Y2PtTe (#160) by r²SCAN+SOC => calculated band gap 0.00 eV